Hf on C's site in 4H-SiC (P63mc) (4H polytype, hexagonal (h) C site, charge +2, Hf relaxed off the site, like an interstitial beside a vacancy, no free-carrier scattering, 1e20 defects/cm³) was studied in HSE06 (partly with r2SCAN force constants) + T-matrix and Boltzmann transport (remark: the same calculation in r2SCAN missed its lab check on dopants that give free carriers; the defect's scattering is probably a little low; from a small supercell, whose images affect the defect strongly), where its mode-averaged phonon-defect scattering rate at ν = 2 THz equals 5.0 ns⁻¹, its mode-averaged phonon-defect scattering rate at ν = 3 THz equals 130 ns⁻¹, its mode-averaged phonon-defect scattering rate at ν = 4 THz equals 390 ns⁻¹, its mode-averaged phonon-defect scattering rate at ν = 6 THz equals 190 ns⁻¹, its mode-averaged phonon-defect scattering rate at ν = 8 THz equals 250 ns⁻¹ and its mode-averaged phonon-defect scattering rate at ν = 12 THz equals 230 ns⁻¹.